Si(111), with one H on each top Si atom, etch step (*Si)3Si(OCH3) + HCl(g) → (*Si)2SiCl(OCH3) + *SiH (HCl breaking the Si-Si back bond), 1.15 nm² cell; transition-state theory on RPBE//r2SCAN+rVV10 (remark: r2SCAN+rVV10 missed its lab check on barriers); log10 of the rate of crossing the barrier in s⁻¹ (from the gas at 1 Torr, per free site, 25 °C): -30.0; log10 of the rate of crossing the barrier in s⁻¹ (from the gas at 1 Torr, per free site, 250 °C): -15.9; log10 of the rate of crossing the barrier in s⁻¹ (from the gas at 1 Torr, per free site, 600 °C): -8.2